At the GGA-PBE level, Pb₂HfNbO₆ (P4/mmm) (+0.5% [001] uniaxial strain) shows a D(E$_F$) of 0.396 states/eV per atom.
According to GLLB-SC, HfSi$_5$N$_8$ (F-43m) has an electron effective mass of 0.53 m0.
At the GGA-PBEsol level, HfSi$_2$GeO$_8$ (Pm) shows a calculated minimum direct band gap of 3.988 eV.
According to HSE, lead ferrotantalate (Fm-3m) (ferromagnetic (001) planes stacked antiferromagnetically) has a calculated E$_g$ of 2.95 eV.